We ran HSE06-D3(BJ)//r2SCAN+rVV10 on the reaction O-[C3H9Si]* + TiI4 → O-TiI3* + [C3H9Si]I at a full inhibitor layer of (dimethylamino)trimethylsilane (bound by SiMe3(NMe2) + H* → SiC3H9* + C2H7N; 2.8 per nm²) on amorphous SiO2 with 4.1×10¹⁴ OH/cm² (1.45 nm² supercell) (remark: not checked against measurements; one patch of a glass that a learned potential made; the slab has a lower form) and found that its transition-state energy referenced to the reactants at infinite separation is 1.62 eV, its energy barrier with respect to the adsorbed state is 2.32 eV, its energy change of reaction from isolated reactants to adsorbed products is -0.02 eV and its reaction energy between isolated reactants and isolated products is -0.37 eV.

When the reaction [C3H7Cl2Si]* + MoCl5 → Cl* + [C3H7Cl2Si]MoCl4* at a full inhibitor layer of trichloro(propyl)silane (bound by Si(nPr)Cl3 → SiC3H7Cl2* + Cl*; 1.7 per nm²) on clean (100) surface of TiN (1.78 nm² supercell) is calculated with r2SCAN+rVV10 (remark: not checked against measurements; in the adsorbed product the ligand only bridges to the surface), the energy change of reaction from isolated reactants to adsorbed products is -2.97 eV.

When the reaction C4H11OSi* + H2 → SiMe3(OMe) + H* at a full inhibitor layer of methoxytrimethylsilane (bound by SiMe3(OMe) → SiC4H11O* + ½ H2; 2.5 per nm²) on bare (0001) face of ruthenium (1.57 nm² surface unit cell, gas-phase pressure of 10 Pa) is calculated with transition-state theory on r2SCAN+rVV10 (remark: this method missed its lab check on layers' densities and losses; some of the layer's molecules broke further as it was packed), the activation energy from the local Arrhenius slope for gaseous product desorption at 250 °C is 0.73 eV, the log10 A (s⁻¹) for desorption of the gaseous product at 250 °C is 18.0 and the log10[k_des(product) (s⁻¹)] at 250 °C is 10.9.

When the reaction Hf(OtBu)4 → Hf(OtBu)3* + OtBu* (with one of the surface's OH pulled off it and onto the Hf in the product's settled form; Hf(OtBu)4 = tetrakis(tert-butoxo)hafnium) on amorphous InGaZnO4 with 6.9×10¹⁴ OH/cm² (2.33 nm² supercell) is calculated with ωB97M-V//r2SCAN+rVV10 (remark: r2SCAN+rVV10 missed its lab check on barriers; a lower path may exist; includes a rearrangement of the surface; one patch of a glass that a learned potential made; the adsorbed molecule has a nearly broken bond; the slab has a lower form), the energy barrier with respect to the adsorbed state is 1.66 eV.

We ran transition-state theory on optB88-vdW//r2SCAN+rVV10 on the reaction [C4H9S]* + ZrCl4 → Cl* + [C4H9S]ZrCl3 at a full inhibitor layer of butanethiol (bound by BuSH + OH* → C4H9S* + H2O; 3.3 per nm²), less one molecule per cell, on amorphous HfO2 with 6.7×10¹⁴ OH/cm² (1.19 nm² surface unit cell, gas-phase pressure of 10 Pa) (remark: not checked against measurements; from a constrained structure, not a true saddle; one patch of a glass that a learned potential made; with estimated vibrations) and found that its log10 k_fwd (k_fwd in s⁻¹, adsorbed reactant) at 250 °C is 6.8.

We ran ωB97M-V//r2SCAN+rVV10 on the reaction N-H* + Ru(EtCp)2 → N-Ru(EtCp)* + EtCpH (Ru(EtCp)2 = bis(ethylcyclopentadienyl)ruthenium) at a full inhibitor layer of (3-aminopropyl)triethoxysilane (bound by APTES → SiC9H22NO3* + H*; 1.7 per nm²) on amorphous Si3N4 with 4.3×10¹⁴ cm⁻² NH2 and 4.3×10¹⁴ cm⁻² NH (1.16 nm² supercell) (remark: not checked against measurements; its edge-sharing tetrahedra may be unusually reactive; one patch of a glass that a learned potential made; the reference layer relaxed to a lower form; the slab has a lower form) and found that its energy change of reaction from isolated reactants to adsorbed products is 1.71 eV.

When the reaction MoCp2H2 → MoH(C5H5)2* + H* (MoCp2H2 = bis(cyclopentadienyl)dihydridomolybdenum) at a full inhibitor layer of aniline (bound by aniline → C6H6N* + ½ H2; 2.7 per nm²) on bare (110) face of tungsten (1.48 nm² surface unit cell, gas-phase pressure of 10 Pa) is calculated with transition-state theory on rev-vdW-DF2//r2SCAN+rVV10 (remark: not checked against measurements; a higher saddle may lie on the way; a spectator ligand has slipped on or left its metal; from a constrained structure, not a true saddle; other bonds change too; the inhibitors move aside, over an unknown barrier; the top may be a constrained point on the way into the layer; with estimated vibrations), the log10 of the rate constant of the reverse reaction in s⁻¹ at 250 °C is 12.8.

We ran transition-state theory on r2SCAN+rVV10 on the reaction B2H6 → B2H5* + H* (with further changes of bonds) on H/Ge(100)-(2×1) at one H per dimer atom (1.28 nm² surface unit cell, gas-phase pressure of 10 Pa) (remark: this method missed its lab check on sticking probabilities; a lower path may exist; with estimated vibrations) and found that its log10 of the attempt frequency for reaction from the adsorbed state in s⁻¹ at 250 °C is 11.7 and its log10 k_fwd (k_fwd in s⁻¹, adsorbed reactant) at 250 °C is -17.0.

When bis(cyclopentadienyl)ruthenium adsorbed on a-MoO3 surface (4.1 OH nm⁻²) representing the native oxide of molybdenum (1.46 nm² surface unit cell, gas-phase pressure of 10 Pa) is calculated with transition-state theory on HSE06-D3(BJ)//r2SCAN+rVV10 (remark: not checked against measurements; a structure isn't fully relaxed; an electron probably moves on adsorption; its electronic state is in doubt; one patch of a glass that a learned potential made; the adsorbed molecule is an ion), the log10 of the equilibrium site occupancy (fraction of sites) by the intact molecule at 250 °C, neglecting reactions is -0.2.

When the reaction [C4H10O3P]* + Ru(tmm)(CO)3 → [C4H10O3P]Ru(tmm)(CO)2* + CO (Ru(tmm)(CO)3 = tricarbonyl(trimethylenemethane)ruthenium) at a full inhibitor layer of butylphosphonic acid (bound by BuPO3H2 → PC4H10O3* + H*; 2.8 per nm²) on wurtzite-structure (B4) CoO(0001) with 5.7 bridging OH per nm², standing in for the native oxide of cobalt (1.40 nm² supercell) is calculated with rev-vdW-DF2//r2SCAN+rVV10 (remark: not checked against measurements; an unconfirmed saddle; this method nearly closes the oxide's gap), the transition-state energy referenced to the reactants at infinite separation is 1.33 eV and the energy barrier with respect to the adsorbed state is 1.85 eV.

When MoO2Cl2 adsorbed on bare WC(0001), ending in W (0.88 nm² cell) is calculated with r2SCAN+rVV10 (remark: not checked against measurements; a bond of the adsorbed molecule is much longer than in the gas; a lower, reacted state exists; a structure isn't fully relaxed), the non-dissociative adsorption energy (negative if bound) is -4.42 eV.

We ran r2SCAN+rVV10 on the reaction Hf(NMe2)4 → C8H23HfN4* + H* (by C-H scission; Hf(NMe2)4 = tetrakis(dimethylamido)hafnium) at a full inhibitor layer of acetic acid (bound by AcOH → C2H3O2* + H*; 3.2 per nm²), less one molecule per cell, on bare C54-TiSi2(001) (1.57 nm² cell) (remark: not checked against measurements; the slab has a lower form) and found that its energy barrier with respect to the adsorbed state is 1.69 eV.

When the reaction MoCl5 → MoCl4* + Cl* (opening one of the surface's Si-Ge bonds) on Si0.5Ge0.5(100) carrying OH on the Si and H on the Ge of each dimer, alternately on either side of the row (1.22 nm² supercell) is calculated with HSE06-D3(BJ)//r2SCAN+rVV10 (remark: r2SCAN+rVV10 missed its lab check on barriers; its electronic state is in doubt; one random arrangement of the alloy), the energy barrier with respect to the adsorbed state is 0.87 eV and the transition-state energy referenced to the reactants at infinite separation is -0.91 eV.

We ran transition-state theory on rev-vdW-DF2//r2SCAN+rVV10 on the reaction Ru(EtCp)* + H2 → RuH* + EtCpH on amorphous TiO2 with 4.1 OH per nm² after the reaction O-H* + Ru(EtCp)(NC4H4) → O-Ru(EtCp)* + pyrrole (1.46 nm² surface unit cell, gas-phase pressure of 10 Pa) (remark: not checked against measurements; from a constrained structure, not a true saddle; one patch of a glass that a learned potential made; with estimated vibrations) and found that its log10(net TOF / s⁻¹) at 150 °C, without competing reactions is -13.5, its log10(net TOF / s⁻¹) at 250 °C, without competing reactions is -10.0, its log10(net TOF / s⁻¹) at 350 °C, without competing reactions is -7.7 and its log10(net TOF / s⁻¹) at 450 °C, without competing reactions is -6.1.

We ran transition-state theory on r2SCAN+rVV10 on the reaction Hf(NMe2)4 → C8H23HfN4* + H* (by C-H scission; Hf(NMe2)4 = tetrakis(dimethylamido)hafnium) at a full inhibitor layer of (dimethylamino)trimethylsilane (bound by SiMe3(NMe2) → SiC5H14N* + H*; 2.7 per nm²), less one molecule per cell, on bare CoSi2(111), ending in a Si-Co-Si trilayer (1.10 nm² cell, gas at 10 Pa) (remark: not checked against measurements; assumes that the H is carried off; with estimated vibrations) and found that its log10(net TOF / s⁻¹) at 150 °C, without competing reactions is -12.9, its log10(net TOF / s⁻¹) at 250 °C, without competing reactions is -12.1 and its log10(net TOF / s⁻¹) at 350 °C, without competing reactions is -11.6.

When the reaction Mo(MeCp)(CO)2(NO) → Mo(MeCp)(CO)(NO)* + CO (Mo(MeCp)(CO)2(NO) = dicarbonyl(methylcyclopentadienyl)(nitrosyl)molybdenum) on amorphous Ta2O5 with 4.7 OH per nm² (1.27 nm² cell) is calculated with r2SCAN+rVV10 (remark: not checked against measurements; one patch of a glass that a learned potential made; other bonds change too; the slab has a lower form), the energy change of reaction from isolated reactants to adsorbed products is -0.18 eV, the reaction energy between isolated reactants and isolated products is 0.04 eV and the desorption energy of the gaseous by-product is 0.22 eV.